Computed values

HSE run on BaP3 (C2/m) finished: formation energy = -0.78 eV/atom
r²SCAN+D3(BJ)-ATM run on ordered ZrS0.4Se1.6 (C2/m), V_S^0 defect, 30-atom supercell, referenced to the pure elements finished: formation energy = 3.97 eV
HSE run on Sr4Mg3Zn2, (110)-cut slab, ≈8-Å-thick layer with the outermost Zn substituted by In, indices in the ordered crystal's lattice basis finished: density of states within about 0.2 eV of the Fermi level = 0.730 states/eV per atom
PET-OMat-S (machine-learned potential) run on RhCu2Al3 (P-3m1) finished: lowest optical phonon at the zone centre (negative if imaginary) = 104.0 cm⁻¹
r²SCAN+SOC run on Ta2CN(11-20) slab (P-6m2), t_film = 5.9 Å finished: work function = 4.48 eV
optB88-vdW run on ZrRu2Si2 (I4/mmm) (remark: doubtful: it includes the strain energy of another functional's geometry) finished: formation energy = -0.68 eV/atom
r²SCAN run on BaCa4Mg (P4/mmm), Ag_Mg defect, 1-in-4 replacement finished: lattice constant a = 4.034 Å, lattice constant c = 15.47 Å, mean distance from the doped site to its 8 nearest neighbours = 3.305 Å, change in volume per atom = -1.758 %
rSCAN run on ordered Al0.5In0.5N (P4/mmm) finished: volume = 10.7 Å³/atom